Relaxed structures from a DFT study of atomic I adsorbed on Al-terminated D023-ZrAl3(110)

They can include metastable forms and reference structures, such as a clean host or a free molecule. Learned potentials proposed many of the starting structures, and made any amorphous part.

A slab (Al66IZr18), relaxed in rev-vdW-DF2 with the first 48 atoms held:
85
Lattice="12.1265 0 0 -0.2084 12.1247 0 0 0 25" pbc="T T F"
Al 6.063 0 6
Al 0.993 1.01 6
Al 8.05 2.021 6
Al 2.979 3.031 6
Al 10.036 4.042 6
Al 4.966 5.052 6
Al -0.104 6.062 6
Al 6.952 7.073 6
Al 1.882 8.083 6
Al 8.938 9.094 6
Al 3.869 10.104 6
Al 10.925 11.114 6
Al 3.529 0.505 7.417
Zr 10.662 1.439 7.417
Zr 5.437 2.602 7.417
Al 0.444 3.537 7.417
Al 7.502 4.546 7.417
Zr 2.508 5.481 7.417
Zr 9.41 6.644 7.417
Al 4.416 7.579 7.417
Al 11.474 8.588 7.417
Zr 6.481 9.523 7.417
Zr 1.256 10.685 7.417
Al 8.389 11.62 7.417
Al 6.063 0 8.834
Al 0.993 1.01 8.834
Al 8.05 2.021 8.834
Al 2.979 3.031 8.834
Al 10.036 4.042 8.834
Al 4.966 5.052 8.834
Al -0.104 6.062 8.834
Al 6.952 7.073 8.834
Al 1.882 8.083 8.834
Al 8.938 9.094 8.834
Al 3.869 10.104 8.834
Al 10.925 11.114 8.834
Zr 3.451 0.581 10.25
Al 10.584 1.516 10.25
Al 5.515 2.525 10.25
Zr 0.522 3.46 10.25
Zr 7.423 4.623 10.25
Al 2.43 5.558 10.25
Al 9.488 6.567 10.25
Zr 4.495 7.502 10.25
Zr 11.396 8.665 10.25
Al 6.403 9.599 10.25
Al 1.334 10.608 10.25
Zr 8.467 11.543 10.25
Al 6.065 0.001 11.582
Al 8.05 2.025 11.586
Al 10.034 4.044 11.586
Al -0.103 6.063 11.582
Al 1.886 8.084 11.587
Al 3.87 10.102 11.587
Al 1.004 1.023 11.721
Al 2.965 3.017 11.726
Al 4.975 5.06 11.7
Al 6.943 7.063 11.7
Al 8.952 9.108 11.726
Al 10.912 11.102 11.721
Zr 10.649 1.451 13.05
Zr 5.445 2.59 13.044
Zr 2.497 5.489 13.045
Zr 9.421 6.635 13.044
Zr 6.472 9.533 13.045
Zr 1.266 10.674 13.049
Al 3.468 0.559 13.417
Al 0.499 3.478 13.418
Al 7.408 4.637 13.372
Al 4.509 7.487 13.371
Al 11.418 8.647 13.417
Al 8.448 11.565 13.418
Al 8.042 2.033 14.241
Al 10.021 4.046 14.241
Al -0.105 6.062 14.231
Al 1.893 8.079 14.239
Al 3.87 10.091 14.239
Al 5.853 12.122 14.231
Al 1.001 1.02 14.534
Al 2.956 3.007 14.544
Al 8.961 9.116 14.544
Al 10.914 11.104 14.534
Al 4.892 4.974 14.586
Al 7.028 7.147 14.586
I 5.947 6.072 16.892

A slab (Al66IZr18), relaxed in rev-vdW-DF2 with the first 48 atoms held:
85
Lattice="12.1265 0 0 -0.2084 12.1247 0 0 0 25" pbc="T T F"
Al 6.063 0 6
Al 0.993 1.01 6
Al 8.05 2.021 6
Al 2.979 3.031 6
Al 10.036 4.042 6
Al 4.966 5.052 6
Al -0.104 6.062 6
Al 6.952 7.073 6
Al 1.882 8.083 6
Al 8.938 9.094 6
Al 3.869 10.104 6
Al 10.925 11.114 6
Al 3.529 0.505 7.417
Zr 10.662 1.439 7.417
Zr 5.437 2.602 7.417
Al 0.444 3.537 7.417
Al 7.502 4.546 7.417
Zr 2.508 5.481 7.417
Zr 9.41 6.644 7.417
Al 4.416 7.579 7.417
Al 11.474 8.588 7.417
Zr 6.481 9.523 7.417
Zr 1.256 10.685 7.417
Al 8.389 11.62 7.417
Al 6.063 0 8.834
Al 0.993 1.01 8.834
Al 8.05 2.021 8.834
Al 2.979 3.031 8.834
Al 10.036 4.042 8.834
Al 4.966 5.052 8.834
Al -0.104 6.062 8.834
Al 6.952 7.073 8.834
Al 1.882 8.083 8.834
Al 8.938 9.094 8.834
Al 3.869 10.104 8.834
Al 10.925 11.114 8.834
Zr 3.451 0.581 10.25
Al 10.584 1.516 10.25
Al 5.515 2.525 10.25
Zr 0.522 3.46 10.25
Zr 7.423 4.623 10.25
Al 2.43 5.558 10.25
Al 9.488 6.567 10.25
Zr 4.495 7.502 10.25
Zr 11.396 8.665 10.25
Al 6.403 9.599 10.25
Al 1.334 10.608 10.25
Zr 8.467 11.543 10.25
Al 6.063 0.002 11.585
Al 8.05 2.022 11.589
Al 10.052 4.044 11.595
Al 12.02 6.047 11.595
Al 1.881 8.082 11.589
Al 3.867 10.104 11.585
Al 1.004 1.026 11.718
Al 2.965 3.02 11.718
Al 4.98 5.064 11.713
Al 6.945 7.061 11.718
Al 8.95 9.101 11.718
Al 10.913 11.1 11.713
Zr 10.65 1.436 13.041
Zr 2.511 5.493 13.041
Zr 9.416 6.638 13.032
Zr 6.468 9.535 13.045
Zr 5.436 2.598 13.051
Zr 1.26 10.686 13.051
Al 0.468 3.513 13.34
Al 3.454 0.578 13.429
Al 7.444 4.608 13.433
Al 4.486 7.522 13.417
Al 11.412 8.644 13.433
Al 8.447 11.552 13.417
Al 6.058 0.002 14.236
Al 8.037 2.002 14.237
Al 1.9 8.096 14.237
Al 3.866 10.109 14.236
Al 10.003 3.987 14.317
Al -0.05 6.096 14.317
Al 0.985 1.055 14.54
Al 2.935 3.038 14.54
Al 4.97 5.067 14.534
Al 6.953 7.069 14.533
Al 8.943 9.093 14.533
Al 10.91 11.11 14.534
I 10.943 5.136 16.698

A slab (Al66IZr18), relaxed in rev-vdW-DF2 with the first 48 atoms held:
85
Lattice="12.1265 0 0 -0.2084 12.1247 0 0 0 25" pbc="T T F"
Al 6.063 0 6
Al 0.993 1.01 6
Al 8.05 2.021 6
Al 2.979 3.031 6
Al 10.036 4.042 6
Al 4.966 5.052 6
Al -0.104 6.062 6
Al 6.952 7.073 6
Al 1.882 8.083 6
Al 8.938 9.094 6
Al 3.869 10.104 6
Al 10.925 11.114 6
Al 3.529 0.505 7.417
Zr 10.662 1.439 7.417
Zr 5.437 2.602 7.417
Al 0.444 3.537 7.417
Al 7.502 4.546 7.417
Zr 2.508 5.481 7.417
Zr 9.41 6.644 7.417
Al 4.416 7.579 7.417
Al 11.474 8.588 7.417
Zr 6.481 9.523 7.417
Zr 1.256 10.685 7.417
Al 8.389 11.62 7.417
Al 6.063 0 8.834
Al 0.993 1.01 8.834
Al 8.05 2.021 8.834
Al 2.979 3.031 8.834
Al 10.036 4.042 8.834
Al 4.966 5.052 8.834
Al -0.104 6.062 8.834
Al 6.952 7.073 8.834
Al 1.882 8.083 8.834
Al 8.938 9.094 8.834
Al 3.869 10.104 8.834
Al 10.925 11.114 8.834
Zr 3.451 0.581 10.25
Al 10.584 1.516 10.25
Al 5.515 2.525 10.25
Zr 0.522 3.46 10.25
Zr 7.423 4.623 10.25
Al 2.43 5.558 10.25
Al 9.488 6.567 10.25
Zr 4.495 7.502 10.25
Zr 11.396 8.665 10.25
Al 6.403 9.599 10.25
Al 1.334 10.608 10.25
Zr 8.467 11.543 10.25
Al 6.063 0.01 11.572
Al 8.039 2.021 11.572
Al 10.027 4.043 11.59
Al 12.02 6.064 11.591
Al 1.881 8.085 11.591
Al 3.867 10.113 11.59
Al 1.003 1.021 11.72
Al 2.984 3.014 11.72
Al 4.984 5.048 11.72
Al 6.941 7.062 11.721
Al 8.954 9.107 11.72
Al 10.911 11.099 11.72
Zr 10.641 1.448 13.042
Zr 9.424 6.641 13.05
Zr 6.472 9.544 13.041
Zr 1.259 10.671 13.05
Zr 5.437 2.602 13.131
Zr 2.515 5.475 13.066
Al 0.43 3.511 13.345
Al 4.442 7.594 13.345
Al 3.44 0.574 13.391
Al 7.431 4.634 13.392
Al 11.41 8.65 13.401
Al 8.457 11.553 13.435
Al 8.071 2.023 14.212
Al -0.102 6.076 14.25
Al 1.869 8.081 14.25
Al 5.853 12.103 14.212
Al 10.018 4.047 14.254
Al 3.863 10.122 14.254
Al 0.978 1.022 14.532
Al 6.94 7.089 14.533
Al 8.948 9.096 14.541
Al 10.923 11.105 14.541
Al 2.818 3.065 14.569
Al 4.928 5.213 14.569
I 5.028 3.002 16.363

A slab (Al66IZr18), relaxed in rev-vdW-DF2 with the first 48 atoms held:
85
Lattice="12.1265 0 0 -0.2084 12.1247 0 0 0 25" pbc="T T F"
Al 6.063 0 6
Al 0.993 1.01 6
Al 8.05 2.021 6
Al 2.979 3.031 6
Al 10.036 4.042 6
Al 4.966 5.052 6
Al -0.104 6.062 6
Al 6.952 7.073 6
Al 1.882 8.083 6
Al 8.938 9.094 6
Al 3.869 10.104 6
Al 10.925 11.114 6
Al 3.529 0.505 7.417
Zr 10.662 1.439 7.417
Zr 5.437 2.602 7.417
Al 0.444 3.537 7.417
Al 7.502 4.546 7.417
Zr 2.508 5.481 7.417
Zr 9.41 6.644 7.417
Al 4.416 7.579 7.417
Al 11.474 8.588 7.417
Zr 6.481 9.523 7.417
Zr 1.256 10.685 7.417
Al 8.389 11.62 7.417
Al 6.063 0 8.834
Al 0.993 1.01 8.834
Al 8.05 2.021 8.834
Al 2.979 3.031 8.834
Al 10.036 4.042 8.834
Al 4.966 5.052 8.834
Al -0.104 6.062 8.834
Al 6.952 7.073 8.834
Al 1.882 8.083 8.834
Al 8.938 9.094 8.834
Al 3.869 10.104 8.834
Al 10.925 11.114 8.834
Zr 3.451 0.581 10.25
Al 10.584 1.516 10.25
Al 5.515 2.525 10.25
Zr 0.522 3.46 10.25
Zr 7.423 4.623 10.25
Al 2.43 5.558 10.25
Al 9.488 6.567 10.25
Zr 4.495 7.502 10.25
Zr 11.396 8.665 10.25
Al 6.403 9.599 10.25
Al 1.334 10.608 10.25
Zr 8.467 11.543 10.25
Al 8.051 2.021 11.585
Al 10.037 4.042 11.589
Al -0.102 6.078 11.595
Al 1.866 8.081 11.595
Al 3.868 10.103 11.589
Al 5.855 12.123 11.585
Al 1.005 1.025 11.713
Al 2.968 3.024 11.718
Al 4.973 5.064 11.718
Al 6.938 7.061 11.713
Al 8.953 9.105 11.718
Al 10.914 11.099 11.718
Zr 5.45 2.59 13.045
Zr 2.502 5.487 13.032
Zr 9.407 6.631 13.041
Zr 1.268 10.688 13.041
Zr 10.658 1.438 13.051
Zr 6.482 9.527 13.051
Al 11.45 8.611 13.341
Al 3.471 0.573 13.417
Al 0.506 3.48 13.433
Al 7.432 4.603 13.417
Al 4.474 7.517 13.433
Al 8.463 11.547 13.428
Al 8.052 2.016 14.236
Al 10.018 4.029 14.237
Al 3.881 10.122 14.237
Al 5.86 12.123 14.236
Al 11.969 6.029 14.318
Al 1.915 8.137 14.318
Al 1.007 1.015 14.534
Al 2.975 3.032 14.534
Al 4.965 5.057 14.534
Al 6.948 7.059 14.534
Al 8.983 9.086 14.54
Al 10.933 11.07 14.54
I 0.973 6.99 16.699
